crystal	functional	remark	adatom binding energy relative to the free atom (negative = bound) [eV]
W/Cu(111) (single adatom)	DFT (PBEsol)	the same calculation in r2SCAN+rVV10 missed its lab check on metal adatoms	-3.582
isolated Mo adatom on W(110) under 3% biaxial compressive strain	r²SCAN+rVV10	this method missed its lab check on metal adatoms	-5.125